Computed values

B1 ZrN | r2SCAN | density of electronic states g(E) within roughly 0.4 eV on either side of the Fermi level 0.308 states/eV per atom